| compound | symmetry | case | theory | remark | result |
|---|---|---|---|---|---|
| SiH3CH3 adsorbed on the Si-terminated TiSi(210) surface (b < c < a) | - | - | r2SCAN+rVV10//rev-vdW-DF2 | the same calculation in rev-vdW-DF2 missed its lab check on binding energies | harmonic free energy of adsorption at 10 Pa (200 °C) 0.01 eV; harmonic free energy of adsorption at 10 Pa (300 °C) 0.26 eV; harmonic free energy of adsorption at 10 Pa (400 °C) 0.51 eV |
| RuAl2 | No. 139 | - | DFT (PBEsol) | - | lattice constant a 3.122 Å; lattice constant c 8.419 Å |
| process e⁻ + SnCl3(OH) → SnCl3 + OH⁻ (dissociative attachment, gas phase) | - | - | PBE0-D3(BJ)//ωB97X-D3(BJ) | not checked against measurements | thermochemical threshold energy at 0 K 1.86 eV |
| isolated Rb⁰–Bi⁰ atom pair | - | most stable electronic state found, E = 0 for the dissociated atoms | scalar-relativistic LDA | not checked against measurements; lacks spin-orbit coupling, which matters here | interaction energy (3 Å apart) -1.199 eV |
| HBr on Mo(321) | - | - | optB88-vdW//rev-vdW-DF2 | the same calculation in rev-vdW-DF2 missed its lab check | adsorption energy (negative if bound) -0.60 eV |
| Mo-decorated Σ11 (113)[1-10] STGB of FCC Ir | - | occupying Ir lattice sites, 2.72 solutes per nm² | PBEsol with spin–orbit coupling + Landauer transport | the same calculation in r2SCAN missed its lab check on pure metals' clean boundaries; the solute hardly binds there; the solute's site lies off the boundary plane; may not be converged | specific resistance added to the clean boundary's 0.117 fΩ m²; specific resistance 0.445 fΩ m²; mean electron reflection probability 46.3 %; Landauer conductance per area 1.041 ×10¹⁵ S/m² |
| 2-atom Bi cluster on bare NiSi(010), in the setting Pnma, whose b is the shortest axis | - | most stable structure found, including reactions with the surface | r2SCAN+rVV10 | may include a change of the surface itself; it reacts with the surface, and a lower structure may well be missing; the thin slab distorts; the surface is metastable, as it has a lower form | shortest Bi-Bi distance within the cluster 3.86 Å; shortest distance to a surface Si atom 2.62 Å; net Bader charge on the cluster 0.34 e; net Hirshfeld spin moment on the cluster 0.0 μB; adhesion energy against the free cluster frozen in this shape (positive if bound) 6.44 eV |
| Ru(EtCp)2 adsorbed on β-Si3N4(0001) with 6.0 F and 6.0 NH per nm² | - | intact molecule, surface coverage 0.67 nm^-2 | r2SCAN+rVV10 | - | deformation energy of the surface 0.01 eV; deformation energy of the adsorbate 0.02 eV; interaction energy of the deformed adsorbate and surface -0.76 eV; nonlocal dispersion term of the adsorption energy -0.58 eV |
| amorphous In-Ga-Zn-O (In:Ga:Zn = 1:1:2) | - | O atom (neighbours Ga at 1.83 Å (which has 3 O), Ga at 1.84 Å (4 O), Zn at 2.05 Å (4 O); 3.64 Å from the defect) at an O vacancy (charge +1; the missing O was bonded to 1 In, 1 Ga and 2 Zn; nearest metals Zn at 2.2 Å, Ga at 2.3 Å, In at 2.5 Å, Zn at 2.7 Å and Zn at 2.9 Å) | DFT (r2SCAN) | a learned potential made the glass; this form is never the stable one in HSE06 | net s spin on the atom (in its PAW sphere) 0.007 electrons; net p spin on the atom (in its PAW sphere) 0.083 electrons |
| amorphous Ga-Zn oxide (Ga:Zn = 1:1) | - | Zn atom (neighbours O at 1.98, 2.01 and 2.09 Å; nearest metal Zn at 2.73 Å; 1.57 Å from the defect) with the most spin in its sphere at an O vacancy (charge +1; the missing O was bonded to 1 Ga and 2 Zn; nearest metals Zn at 1.6 Å, Zn at 2.0 Å, Ga at 2.8 Å, Ga at 3.2 Å and Ga at 3.4 Å) | DFT (r2SCAN) | a learned potential made the glass; this form is never the stable one in HSE06 | net s spin on the atom (in its PAW sphere) 0.135 electrons; net p spin on the atom (in its PAW sphere) 0.073 electrons; net d spin on the atom (in its PAW sphere) -0.008 electrons |
| oxidative addition reaction Ni(CO)3 + CH3CH2I → Ni(C2H5)I(CO)3 in the gas phase | - | - | ωB97X-D3(BJ) | the path may end in a higher isomer of the product | reaction entropy at 298 K and 1 bar -164.6 J/(mol K); zero-point contribution to the reaction enthalpy 3.4 kJ/mol |
| gaseous POF | - | name: fluorooxophosphorus | B2GP-PLYP-D3(BJ)//ωB97X-D3(BJ) | not checked against measurements | vertical ionization energy 12.29 eV; adiabatic ionization energy 11.96 eV; vertical electron affinity 0.45 eV; adiabatic electron affinity 0.73 eV; anion vertical detachment energy 0.95 eV |
| bare TiN(100) surface | - | O atom (bonded to C, and to Ti of the surface; O-C 1.17 Å, O-surface Ti 2.50 Å) of intact adsorbed tricarbonyl(2,3-dimethylbutadiene)ruthenium, coverage 0.86 × 10¹⁴ cm⁻² | RPBE ΔSCF on r2SCAN+rVV10 geometries | not checked against measurements | core-level O 1s binding-energy shift (relative to O bonded to C in gaseous Ru(dmbd)(CO)3, after adding the adsorbate-free surface's work function) -3.08 eV |
| Ga diffusion in fcc Al (bulk) | - | - | DFT (r2SCAN) | this method missed its lab check | activation energy including any defect formation 1.42 eV |
| Al2O3-covered, indium-terminated InP(001) | - | O atom (bonded to 1 Al at 1.75 Å and 2 In at 2.05 to 2.09 Å; 0.3 Å into the InP from the interface) in a stack | hybrid DFT (HSE06) | one small model of the interface | intrinsic-atomic-orbital (IAO) charge of O (ground state) -0.88 e |
| amorphous In-Ga-Zn-O (In:Ga:Zn = 4:1:1) | - | O atom (bonded to 3 In and 1 Ga; 3.28 Å from the defect) at interstitial H (charge +1; as a hydroxyl; nearest metals In at 2.4 Å, In at 2.8 Å, In at 2.8 Å, In at 2.9 Å and Ga at 3.0 Å) | DFT (r2SCAN) | such values missed their lab check; a learned potential made the glass | quadrupole coupling C_Q of ¹⁷O 2.48 MHz; field-gradient asymmetry η 0.73 |
| InGaZnO4 | No. 10 | gallium-site vacancy, Ga and Zn ordered in rows, charge -2, spin 1/2, about Cs symmetry, nucleus: In with 6 O at 2.09 to 2.25 Å, 4.81 Å from the atom with the most spin, mean of 2 alike | hybrid DFT (HSE06) | this charge is never the stable one; a lower, rearranged state exists; the state is in doubt; the isotropic part lacks core polarization | isotropic ¹¹⁵In hyperfine coupling a -9.71 MHz; axial ¹¹⁵In hyperfine coupling b (A∥ = a + 2b) 0.35 MHz |
| amorphous In-Ga-Zn-O (In:Ga:Zn = 1:3:2) | - | In atom (bonded to 5 O; 3.64 Å from the defect) at interstitial H (charge +1; as a hydroxyl; nearest metals Zn at 2.4 Å, Zn at 2.5 Å, In at 2.6 Å, Zn at 2.7 Å and Zn at 3.0 Å) | DFT (r2SCAN) | not checked against measurements; a learned potential made the glass; without the cell's charged background, about 0.2 eV higher per unit of positive charge; with the core hole its sign may differ | initial-state In 1s binding-energy shift (relative to its element's mean in the defect-free film) 0.23 eV; initial-state In 1s binding-energy shift (relative to the same atom without the defect) -0.06 eV |
| reaction IrCl2(g) + e⁻ → IrCl⁻(g) + Cl(g) | - | - | r2SCAN-D4//ωB97X-D3(BJ) | not checked against measurements; a ground state's spin is unsure | thermochemical threshold energy at 0 K 2.24 eV |
| a-SiO2 (4.1 Si-CH3/nm²) | - | surface Si atom (bonded to 2 O and C, and to O of the adsorbate; 1.8 Å below the adsorbate-free surface's top heavy atom) beside reacted acetic acid (turned into C3H7O2 (with CH3 from the slab, on Si)), coverage 0.69 × 10¹⁴ cm⁻² | r2SCAN ΔSCF on r2SCAN+rVV10 geometries | its lab check passed, but had no case like this; one small patch, and a learned potential made the glass; other products may be lower | core-level Si 2p3/2 binding energy (from the vacuum level of the adsorbate-free surface, calibrated to one measured line) 107.07 eV; core-level Si 2p3/2 binding-energy shift (relative to the substrate's own line) -1.02 eV; initial-state part of the Si 2p3/2 shift (relative to the substrate's own line) -0.90 eV; final-state (screening) part of the Si 2p3/2 shift (relative to the substrate's own line) -0.12 eV |
| CNH adsorbed on the N-terminated (10-11) surface of ε-TaN | - | - | rev-vdW-DF2 | - | shortest bond from adsorbate C to surface Ta 2.15 Å; shortest bond from adsorbate N to surface Ta 2.18 Å; C-N bond length within the adsorbate 1.43 Å; N-H bond length within the adsorbate 1.03 Å |
| gaseous Rh(EtCp) | - | name: (ethylcyclopentadienyl)rhodium | r2SCAN-D4//ωB97X-D3(BJ) | not checked against measurements | vertical ionization energy 6.36 eV; adiabatic ionization energy 6.17 eV; vertical electron affinity 0.76 eV; adiabatic electron affinity 0.79 eV; anion vertical detachment energy 0.84 eV |
| a Si dangling bond (backed by three C) with added F near the interface of SiO2 on the polar faces of 4H-SiC (model 3) | - | 0.7 Å into the 4H-SiC from interface 1, the Si face, (0001), of 4H-SiC against SiO2 | DFT (r2SCAN) | one site in one model; the site was built around H, so may be tight; a lower structure may be missing; not checked against measurements | binding energy (positive if bound) relative to interstitial F 7.1 Å into the 4H-SiC (Fermi level at the VBM of 4H-SiC) 5.89 eV; binding energy (positive if bound) relative to interstitial F 7.1 Å into the 4H-SiC (Fermi level at mid-gap of 4H-SiC) 6.76 eV; binding energy (positive if bound) relative to interstitial F 7.1 Å into the 4H-SiC (Fermi level at the CBM of 4H-SiC) 5.29 eV |
| Al3Sc | No. 221 | (100)-oriented surface, outer planes as cut: Al2/AlSc/Al2/AlSc at depths of 0.0/2.0/4.1/6.1 Å | optB88-vdW//rev-vdW-DF2 | not checked against measurements | surface energy (at mid-range chemical potentials) 1.37 J/m2 |
| Si dangling bond (backed by three Si) near the interface of HfO2/SiO2 on Si(001) (model 2) | - | at a depth of 0.6 Å in Si, measured from interface 4 between its lower (001) face and SiO2 | TASK | one site in one model; shallow levels aren't counted | stable charge with the Fermi level at the VBM of Si 0.00 e; stable charge with the Fermi level at the CBM of Si -1 e |
| AlN | - | substitutional magnesium on the aluminum site next to a nitrogen-site vacancy, charge-state-specific ground-state geometry | hybrid DFT (HSE06) | not checked against measurements | transition level above the valence band top at a hydrostatic volume change of -1.5% (+2/+1) 1.137 eV; transition level above the valence band top at a hydrostatic volume change of +1.5% (+2/+1) 1.314 eV; transition level above the valence band top at -2% biaxial strain in the (001) plane (+2/+1) 1.175 eV; transition level above the valence band top at +2% biaxial strain in the (001) plane (+2/+1) 1.266 eV; transition level above the valence band top at -1% strain under uniaxial stress along [100] in the most favourable orientation (+2/+1) 1.230 eV; transition level above the valence band top at +1% strain under uniaxial stress along [100] in the most favourable orientation (+2/+1) 1.244 eV |
| hydroxylated monoclinic ZrO2(-111) surface with a bridging OH density of 4.5 nm⁻² | - | reaction O-H* + ZrCp(NMe2)3 → O-Zr(NMe2)3* + CpH (first ligand exchange), surface cell area 1.33 nm² | r2SCAN+rVV10 | not checked against measurements | reaction energy (from the separated reactants to the separated products) -2.26 eV; reaction energy (from the separated reactants to the adsorbed products, before desorption) -2.95 eV; desorption energy of the gaseous product 0.69 eV |
| isolated H atom on a suspended pristine bilayer of hexagonal SiO2 | - | at its deepest site | HSE06-D3(BJ) on r2SCAN+rVV10 geometries | - | net spin moment 1 μB; theoretical gap between the filled and empty levels at Γ (in a periodic sheet of 84 atoms) 6.22 eV |
| hydroxylated rutile SnO2 (110) surface with terminal and bridging OH densities of 4.7 and 4.7 nm⁻² respectively | - | reaction O-H* + SnI4 → O-SnI3* + HI (first ligand exchange), surface cell area 1.29 nm² | r2SCAN+rVV10 | not checked against measurements; other bonds change too; sensitive to the slab's thickness | reaction energy (from the separated reactants to the separated products) 0.32 eV; reaction energy (from the separated reactants to the adsorbed products, before desorption) 0.50 eV |
| bixbyite In2O3 | - | fluorine in an interstitial position, charge 0, spin 1/2, about C1 symmetry, nucleus: In with 6 O at 2.16 to 2.26 Å and 1 F at 2.17 Å, 2.17 Å from the atom with the most spin | r2SCAN on HSE06 geometries | the isotropic part lacks core polarization | isotropic ¹¹⁵In hyperfine coupling a -68.6 MHz; axial ¹¹⁵In hyperfine coupling b (A∥ = a + 2b) -1.15 MHz |
| t-phase ZrO2 (space group P42/nmc) with 6.25 cation% La and 6.25 cation% V | - | zero stress, one Zr28La2V2O64 special quasirandom structure (SQS) | DFT-LDA | not checked against measurements | mean optical permittivity 5.66 |
| vacuum-separated Hf0.5Zr0.5O2 (-111) slab containing 5 cation layers and constructed from the monoclinic structure (space group P21/c) | - | hafnium and zirconium occupying alternate planes, 5 H2O added to each face of the 44 Å² cell | r2SCAN+rVV10 | not checked against measurements; some molecules are loosely bound and turn easily; sensitive to the arrangement of H | change from the bulk in the spacing between cation layers 1 and 2 (counted from the face with the higher vacuum level) -0.1 %; change from the bulk in the spacing between cation layers 2 and 3 (counted from the face with the higher vacuum level) 0.2 %; change from the bulk in the spacing between cation layers 3 and 4 (counted from the face with the higher vacuum level) 0.3 %; change from the bulk in the spacing between cation layers 4 and 5 (counted from the face with the higher vacuum level) 0.0 % |